* diamond (carbon), substitutional oxygen dopant complexed with a substitutional oxygen dopant (O<sub>C</sub>–O<sub>C</sub>), charge -1, Cs but nearly C2h symmetry: RPBE at r2SCAN's lattice mean distance from O to 2 C neighbours (for the defect's O with the shorter distance to its nearest C) 1.388 Å, mean distance from O to 2 C neighbours (for the defect's O with the longer distance to its nearest C) 1.388 Å